DFT results

Compound; System; Method; Remark; Surface binding energy of the solute relative to an interstitial site in bulk Rh, negative for binding, at the most stable site on either fracture surface [eV]
H at the Σ11 (113)[1-10] symmetric tilt grain boundary in fcc Rh; one solute atom per 0.84 nm²; r2SCAN; not checked against measurements; -0.91